With r2SCAN molecular dynamics, we obtain for the recoil ejection of GeO from the surface of initially bare Ge(100), with buckled dimers (p(2×2)), then modified (added O: 0.8 per nm²) (kick along the outward normal to the group GeO as a whole with ligands that it shared with its neighbours, which has 2 Ge-Ge and 1 O-Ge bonds to the surface and whose Ge lies 0.07 Å below the highest atom, 1.28 nm² cell at 0 K, one trajectory after a recoil of 5.461 eV) a greatest atomic displacement in the substrate at the instant the recoiling GeO escapes of 0.92 angstrom. With r2SCAN meta-GGA, we obtain for a substitutional palladium impurity at the silicon site (Pd(Si)) in titanium disilicide (space group Cmcm) (most stable of the symmetry-inequivalent sites) a Pd Bader charge of -0.92 e, a magnetic moment on the Pd atom of 0 Bohr magnetons, a defect relaxation volume of 2.2 Å3, a closest Pd-Si contact of 2.47 angstrom and a closest Pd-Ti contact of 2.75 angstrom.